Simulation summary

Within r2SCAN+rVV10, the reaction O-H* + HfCp2Me2 → O-Hf(C5H5)2Me* + CH4 (HfCp2Me2 = bis(cyclopentadienyl)dimethylhafnium) at a full inhibitor layer of trimethoxy(propyl)silane (bound by Si(nPr)(OMe)3 + H* → SiC5H13O2* + CH4O; 2.5 per nm²), less one molecule per cell, on amorphous HfO2 with 6.7 OH per nm² (1.19 nm² cell) (remark: one patch of a glass that a learned potential made) is found to have an interatomic distance between the reacting hydrogen and carbon atoms at the transition state of 1.50 Å, an interatomic distance between the reacting hafnium and oxygen atoms at the transition state of 2.16 Å, an interatomic distance between the reacting oxygen and hydrogen atoms at the transition state of 1.09 Å and an interatomic distance between the reacting hafnium and carbon atoms at the transition state of 2.68 Å.
Within r2SCAN+rVV10, wurtzite GaN co-doped with Sr (12.5% of cation sites) and Ti (12.5% of cation sites) (stress-free, one quasi-random Ga36Sr6Ti6N48 cell) (remark: not checked against measurements) is found to have a piezoelectric coupling coefficient kt^2 of 2.3 %.
heavily doped InGaZnO4 (R3m) in which 3.1×10²¹ cerium atoms per cm³ replace 25% of the indium atoms (crystal with Ga and Zn in separate layers, periodic array of neutral dopants, at the undoped r2SCAN lattice, no spin-orbit coupling) was studied in r2SCAN (remark: not checked against measurements; dopant states pin the Fermi level, so the carrier count is an estimate), where its mean energy of the minority-spin Ce f level in the conduction band (above the valence band edge) equals 4.82 eV, its bottom of the minority-spin Ce f level in the conduction band (above the valence band edge) equals 4.57 eV, its top of the minority-spin Ce f level in the conduction band (above the valence band edge) equals 5.38 eV, its filling of the minority-spin Ce f level in the conduction band equals 0.0 % and its share on Ce of the minority-spin Ce f level in the conduction band equals 91 %.
wurtzite GaN co-doped with Mg (16.7% of cation sites) and Zr (16.7% of cation sites) ((0001) film at 0% biaxial strain, one quasi-random Ga32Mg8Zr8N48 cell) was studied in r2SCAN+rVV10 (remark: not checked against measurements), where its a-axis lattice parameter equals 3.287 Å and its cell parameter c equals 5.208 Å.
Within r2SCAN+rVV10//rev-vdW-DF2, the reaction SiI3OC(CH3)(CHC(CH3)(O))* → SiI2OC(CH3)(CHC(CH3)(O))* + I* on Ru/Si-terminated CsCl-type RuSi(110) (remark: the same calculation in rev-vdW-DF2 missed its lab check; a lower, chelated state may have been missed; it probably has a faster way to split) is found to have a reaction barrier measured from the adsorbed reactant of 0.17 eV.
a vacuum-separated ZrO2 (111) slab containing 5 cation layers and constructed from the monoclinic structure (space group P21/c) (in-plane lattice relaxed, with areas as cut, bare) was studied in r2SCAN on r2SCAN+rVV10 geometries (remark: not checked against measurements), where its γ_surf (mean of both faces) equals 1.29 J m⁻², its energy with respect to the bulk monoclinic (P21/c) phase equals 398.3 meV per cation and its absolute difference in E_vac between the top and bottom surfaces equals 0.00 eV.
the phosphorus–hafnium neutral-atom pair in isolation (lowest electronic state found, spin-unrestricted) was studied in scalar-relativistic r2SCAN, where its spin-squared expectation value ⟨S²⟩ at 2 Å equals 0.76.
Within B2GP-PLYP-D3(BJ)//ωB97X-D3(BJ), dissociative electron attachment to gas-phase InClI2 yielding InI2⁻ + Cl (remark: not checked against measurements) is found to have a thermodynamic energy threshold E_thr at 0 K of 0.26 eV.